crystal; method; remark; 600 K thermal conductivity by the Allen-Feldman (AF) method [W/(m K)]
a-Ge₁₂Se₈₈; r²SCAN+rVV10; "a learned potential made the glass; this method failed its lab check; its conductivities tend to be low"; 0.128